Computed values

Within r²SCAN + T-matrix, a Ni substitutional on Al (Ni<sub>Al</sub>) in alpha-alumina (charge -1, 2 unpaired electrons) (remark: not checked against measurements; the defect's scattering is probably a little low; a charged defect's resonance can depend on the cell's size; leaves out scattering by the defect's spin or reorientation) is found to have a lowest resonant phonon-scattering frequency (sharp or broad, from the scattering phase shifts) of 7.4 THz.